Computed values

We ran r²SCAN on LiAlTiO4 (Imma) and found that its shear modulus is 93 GPa and its Young's modulus is 231 GPa. When a PbFeV5O11(010) slab (Cmc2_1) is calculated with r²SCAN+U, the adsorption energy of H2O on a metal or metalloid ion is -1.06 eV, the adsorption energy of CO on a metal or metalloid ion is -0.60 eV and the adsorption energy of CO on a metal or metalloid ion less that of H2O is 0.46 eV. We ran HSE on ZrSnO3 (Pbam) (remark: without LO-TO splitting) and found that its highest zone-center phonon is 787 cm-1. When NaMoN2 (Pbca) is calculated with r²SCAN, the shear modulus is 23 GPa and the Young's modulus is 62 GPa. When Ti7RuS24 (P1) is calculated with r²SCAN+rVV10, the magnetic moment is 0.1 μB/atom. When Ti5Nb2O14 (Cmmm) is calculated with r²SCAN, the calculated band gap is 0.0 eV. When Ti8W2Os (C2/m) is calculated with r²SCAN, the formation energy is -0.1 eV/atom. We ran HSE on Mg3Al14O24 (Cm) and found that its magnetic moment is 0.0 μB/atom. We ran r²SCAN+rVV10 on Er6CoTe2 (Amm2) and found that its formation energy is -0.7 eV/atom. When La2Pt3Si (Pmm2) is calculated with r²SCAN+rVV10, the formation energy is -1.2 eV/atom. When La2Pd4Al3 (Cmce) is calculated with r²SCAN, the resistivity at 300 K of a square wire 8 nm wide in r2SCAN is 154.5 μΩ cm. We ran r²SCAN on Li24PtNb7O32 (R3m) and found that its shear modulus is 62 GPa and its Young's modulus is 155 GPa. When Ti4C2O (C2/m) is calculated with r²SCAN, the formation energy is -1.4 eV/atom. When In16SiAs15 (I-43m) is calculated with r²SCAN+rVV10, the magnetic moment is 0.0 μB/atom. We ran r²SCAN+U on Li2Mn3O7 (P-1) and found that its calculated least direct gap is 2.10 eV. When Ti6TaRe2 (C2/m) is calculated with r²SCAN, the magnetic moment is 0.0 μB/atom. When the point defect Zn_i in Pd5Si (C2/m) is calculated with GGA-PBEsol (remark: with one Pd atom pushed out of its site), the binding energy of one added Zn atom is -0.66 eV, the voltage for one added Zn atom is -0.33 V and the volume that one added Zn atom takes up is 20.6 Å³. We ran the study of a defect in DD-RSH-CAM (with r²SCAN+rVV10's lattice and size correction) on the point defect Zn_i in Cd4Te6O13Cl6 (P-1) and found that its defect's donor level by DD-RSH-CAM, below the conduction-band bottom is 2.30 eV and its defect's deepest level by DD-RSH-CAM, from the nearer band edge is 2.30 eV. We ran r²SCAN+rVV10 on a Zn2SnSiN4(230) slab (Pc) (remark: may be polar) and found that its surface energy is 2.1 J/m2. When RhSbTe (P2_13) is calculated with r²SCAN+rVV10, the bulk modulus is 119 GPa. When a serpentine Ni3Ge2O5(OH)4(0001) slab (P31m) is calculated with r²SCAN+U+rVV10 (remark: may be polar), the surface energy is 0.6 J/m2. We ran r²SCAN on Sr2TaO4 (I4/mmm) and found that its formation energy is -3.1 eV/atom. When SrMn2F6 (Pnma) is calculated with r²SCAN+U+rVV10, the shear modulus is 27 GPa and the Young's modulus is 72 GPa. We ran r²SCAN on Sc3O (P6_322) and found that its bulk modulus is 92 GPa.